Q: What does r2SCAN+rVV10 give for Mg<sub>2</sub>CdAs<sub>2</sub> [Fdd2, No. 43]?
A: The G-modulus is 29 GPa and the Young's modulus is 74 GPa.

Q: What does r2SCAN+rVV10 give for RuAsP<sub>3</sub> [Pc, No. 7]?
A: The G-modulus is 107 GPa and the Young's modulus is 259 GPa.